Calculated properties

We ran r2SCAN+rVV10 on C4HF3N2O [P21/c] and found that its energy above hull is 325 meV/atom, its cohesive energy is 5.03 eV/atom and its density is 2.10 g/cm³.